Computed values

| Formula | Case | Theory | Remark | ²⁹Si isotropic hf coupling (A_xx + A_yy + A_zz)/3 [MHz] | ²⁹Si anisotropic hyperfine parameter b (with A∥ = a + 2b) [MHz] |
|---|---|---|---|---|---|
| zinc-blende SiC | Mn atom occupying a Si lattice site (MnSi), 3C polytype, charge -1, spin 2, about Cs symmetry, nucleus: Si with 4 C at 1.86 to 1.90 Å, 3.07 Å from the atom with the most spin, mean of 4 alike, the higher in isotropic coupling's size of 2 such | PBEsol on HSE06 geometries | the isotropic part lacks core polarization | -7.34 | -0.52 |